Computed values

compound, space group, case, method, remark, result
BaSiTe₃, "P1̄, no. 2", -, DFT (r2SCAN), -, volume 37.5 Å^3/atom
Fe₂Co₃, "R3̄m, no. 166", "(101̄1) surface plane, d_slab = 8.5 Å", DFT-PBEsol, not the ground state, net magnetization 2.03 μB/atom
Mn₂Fe₃Co₂Ni₃, "Pm, no. 6", "neutral Mn vacancy (V(Mn)) (next to 2 Co, 1 Fe, 3 Mn and 6 Ni), 30 atoms per supercell, pure elements as reference", DFT (r2SCAN), doubtful: it includes the strain energy of another functional's geometry, E_form 0.46 eV
Sr4Pt2Cd6Al5Ga3, Fmm2, -, MS1, -, DOS within ~0.4 eV of E_F 0.419 states/eV per atom
NaLiZnTe₂, "P3m1, no. 156", -, DFT (r2SCAN), -, volume 26.2 Å^3/atom
Sc3Fe4Ge2Si2, Immm, -, hybrid DFT (HSE06), not the ground state; doubtful, ΔH_f -0.54 eV per atom
Sc₃Ta₂NbC₆, -, "(010) film, ~14 Å thick ({11-20} of the parent hexagonal lattice), outermost Sc replaced by Zr", DFT-PBEsol, -, avg. NN distance r_NN 2.175 Å; vertical distance between the top and bottom atoms 12.68 Å; nearest-neighbour separation between a substitutional atom and the host film 2.208 Å
Cs2NaFeH6, P-3m1, "(11-20) surface, 12.3 Å film", optPBE-vdW, -, electron affinity (EA) 2.35 eV
Ir₄MgZnAl₂, "I4/mmm, no. 139", -, MACE-MPA-0 (machine-learned potential), -, volume 14.0 Å^3/atom
Ba₂MgZn₃Si₄, "P4̄m2, no. 115", "Li-on-Zn substitution (Li(Zn)) (4-fold site), 1 in every 12 substituted", hybrid DFT (HSE06), -, energy of substitution 0.31 eV
Ba₆PdAg₅, "Cmmm, no. 65", -, DFT (r2SCAN), -, a-axis lattice constant 5.701 Å; unit cell dimension b 17.06 Å; lattice parameter c 8.143 Å; ρ_calc 6.165 g cm⁻³; avg. NN distance r_NN 3.451 Å; closest atom–atom distance 3.416 Å
TiCoAl, "I4mm, no. 107", "(100) surface plane, d_slab = 7.0 Å", EAM (force field), -, surface energy γ 1.53 J/m²
SrMgNiGa, "R3m, no. 160", -, HISS, -, DOS within ~0.4 eV of E_F 0.461 states/eV per atom
La₅B₂N₄O₂, "P1̄, no. 2", "neutral La vacancy (V(La)) (6-fold site), supercell of 26 atoms", DFT (LDA), -, DOS within ~0.4 eV of E_F 0.169 states/eV per atom
SnSi₆, "C2/m, no. 12", "neutral Si vacancy (V(Si)) (site 2 of 6), supercell of 42 atoms", DFT (r2SCAN), "doubtful: the moment doesn't fit the electron count, so bands are partly filled on this k-mesh", total spin moment per cell 0.500 μ_B; highest spin moment of any atom 0.126 μ_B
Mg2SeTe, R3m, "(11-20) surface, 6.6 Å film", TASK, -, computed E_g (direct) 3.830 eV
LaPdGeN, P4/nmm, -, DFT-PBEsol, -, B_0 132 GPa
La₂Ir₂Pt₂P₃, "I4̄m2, no. 119", "neutral Pt vacancy (V(Pt)), 36 atoms per supercell, pure elements as reference", PET-MAD-S 1.6 (machine-learned potential), -, E_form 1.51 eV
Ba6IrPt2, R-3, "Ag substituting for Ir, 1 in 4", v2-sregTM, -, DOS within ~0.4 eV of E_F 0.701 states/eV per atom
Ca₂MgSbBi, "Cmc2₁, no. 36", "neutral Sb vacancy (V(Sb)), 30 atoms per supercell, pure elements as reference", DFT (r2SCAN), -, E_form 3.96 eV
Cs₃NaPb₄, "P2₁/m, no. 11", "As-on-Pb substitution (As(Pb)) (5-fold site), 1 in every 16 substituted", hybrid DFT (HSE06), doubtful: it includes the strain energy of another functional's geometry, energy of substitution 0.33 eV
Ga₃BN₃P, "P3m1, no. 156", "(112̄0) surface plane, d_slab = 4.8 Å", hybrid DFT (HSE06), -, surface energy γ 1.56 J/m²
Ti₃PdNi₂, "P4/mmm, no. 123", "(110) surface plane, d_slab = 7.9 Å", r2SCAN+rVV10, -, surface energy γ 2.00 J/m²
MgF₂, -, "(110) film, roughly 10 angstroms thick", DFT (LDA), -, valence band maximum below the vacuum level 8.97 eV
Sc₃Al₃N₂O₆, "C2/m, no. 12", "neutral Sc vacancy (V(Sc)) (6-fold site), 28 atoms per supercell, pure elements as reference", MS0, doubtful: it includes the strain energy of another functional's geometry, E_form 9.33 eV
ThIrBi, "F4̄3m, no. 216", "(110) surface plane, d_slab = 9.6 Å", mTASK, -, electron affinity (EA) 2.69 eV
NiPtBi₂, "P3̄m1, no. 164", "(101̄0) surface plane, d_slab = 11.1 Å", r2SCAN+rVV10, -, DOS within ~0.2 eV of E_F 0.531 states/eV per atom
CaZr4Zn5, P4/mmm, "(110) surface, 9.5 Å film", HSEsol, -, WF 3.92 eV
Cu₄O₃, "I4₁/amd, no. 141", "Be-on-Cu substitution (Be(Cu)) (4-fold site), 6.25% Be-doped", LDA+U, -, DOS within ~0.4 eV of E_F 0.043 states/eV per atom; degree of spin polarisation around E_F -40.60 %; total spin moment per cell 6.988 μ_B; highest spin moment of any atom 0.632 μ_B
Nb₂AlSb₃, "P4̄m2, no. 115", "neutral Sb interstitial (Sbᵢ), 24 atoms per supercell, pure elements as reference", OFR2, doubtful: it includes the strain energy of another functional's geometry, E_form 5.50 eV
BiGaSe₃, "P2₁/m, no. 11", "(010) surface plane, d_slab = 11.7 Å", hybrid DFT (HSE06), -, computed E_g (direct) 2.079 eV
Co2AlSi2, P-3m1, -, HSE12s, -, DOS within ~0.4 eV of E_F 0.238 states/eV per atom